Calculated properties

r2SCAN gives hexagonal Al₃PdZr₃Si₂ [P6̄2m] a site-resolved magnetic moment (Zr) of 0.09 μ_B. r2SCAN+U gives tetragonal WInMnO₆ [P4₂nm] a site-resolved magnetic moment (Mn) of 3.40 μ_B and a site-resolved magnetic moment (W) of 0.05 μ_B. r2SCAN predicts that cubic Am₄Al₆PoO₁₂ [I4̄3m] has a site-resolved magnetic moment (Am) of 6.19 μ_B and a site-resolved magnetic moment (Po) of -0.06 μ_B. r2SCAN+U predicts that Li2CePuF8 [I-4] has a site-resolved magnetic moment (Ce) of 0.95 μ_B and a site-resolved magnetic moment (Pu) of 4.45 μ_B. r2SCAN predicts that tetragonal Ni₉CoFe₂ [P4/mmm] has a site-resolved magnetic moment (Fe) of 3.17 μ_B and a site-resolved magnetic moment (Co) of 2.06 μ_B. r2SCAN predicts that W2NiPt8 [C2/m] has a site-resolved magnetic moment (Ni) of 0.94 μ_B. r2SCAN predicts that tetragonal Ni₉ScGe₂ [P4/mmm] has a site-resolved magnetic moment (Sc) of -0.04 μ_B. r2SCAN gives eta-Cu₃Ti₃O a site-resolved magnetic moment (Ti) of 0.25 μ_B.